LAK run on Y2ScInN4 in C2 finished: calculated electronic band gap = 1.44 eV
r2SCAN run on V₃Te₄ in R3̄ finished: lowest Γ-point phonon frequency excluding acoustic modes (imaginary reported as negative) = -103.1 cm-1
mBEEF run on Zr₅TaSi₄ in P4/m finished: calculated electronic band gap = 0.00 eV
PBEsol run on K₅AgO₂Te in P4/mmm (remark: without LO-TO splitting) finished: top zone-centre optical mode = 535 cm-1
HSE06 run on ReMoP₂ in P6₃/mmc finished: cell volume per atom = 14.0 A^3/atom
r2SCAN run on Pt₇Ni₅ in Pmm2 (remark: doubtful) finished: bulk modulus K = 226 GPa
EAM (force field) run on MoCo2Pt in I4/mmm, at 5 GPa (remark: doubtful) finished: cell volume per atom = 12.8 A^3/atom
HISS run on Cd₂SeO in P4̄m2 finished: cell volume per atom = 21.1 A^3/atom